Simulation summary

We ran r2SCAN + spin-orbit coupling on Na2BaSr2Sn2 (space group R-3m) and found that its valence spin splitting is 0.00 meV, its valence spin splitting coefficient α is 0.00 eV Å, its conduction spin splitting is 0.00 meV and its conduction spin splitting coefficient α is 0.00 eV Å.
When C15H11BrO2S (space group P-1) is calculated with r2SCAN + spin-orbit coupling, the valence spin splitting is 0.00 meV, the valence spin splitting coefficient α is 0.00 eV Å, the conduction spin splitting is 0.00 meV and the conduction spin splitting coefficient α is 0.00 eV Å.
When LiMo2SbO8 (space group C2/c) is calculated with r2SCAN + spin-orbit coupling, the valence spin splitting is 0.00 meV, the valence spin splitting coefficient α is 0.00 eV Å, the conduction spin splitting is 0.00 meV and the conduction spin splitting coefficient α is 0.00 eV Å.
We ran r2SCAN + spin-orbit coupling on C6H3N3O2S (space group P21/c) and found that its valence spin splitting is 0.00 meV, its valence spin splitting coefficient α is 0.00 eV Å, its conduction spin splitting is 0.00 meV and its conduction spin splitting coefficient α is 0.00 eV Å.
When RbCd4AsP2 (space group R-3m) is calculated with r2SCAN + spin-orbit coupling, the valence spin splitting is 0.00 meV, the valence spin splitting coefficient α is 0.00 eV Å, the conduction spin splitting is 0.00 meV and the conduction spin splitting coefficient α is 0.00 eV Å.
When C18H16O5 (space group P-1) is calculated with r2SCAN + spin-orbit coupling, the valence spin splitting is 0.00 meV, the valence spin splitting coefficient α is 0.00 eV Å, the conduction spin splitting is 0.00 meV and the conduction spin splitting coefficient α is 0.00 eV Å.
We ran r2SCAN + spin-orbit coupling on AuScO2 (space group R-3m) and found that its valence spin splitting is 0.00 meV, its valence spin splitting coefficient α is 0.00 eV Å, its conduction spin splitting is 0.00 meV and its conduction spin splitting coefficient α is 0.00 eV Å.
We ran r2SCAN + spin-orbit coupling on PbUSiO6·H2O (space group P21/c) and found that its valence spin splitting is 0.00 meV, its valence spin splitting coefficient α is 0.00 eV Å, its conduction spin splitting is 0.00 meV and its conduction spin splitting coefficient α is 0.00 eV Å.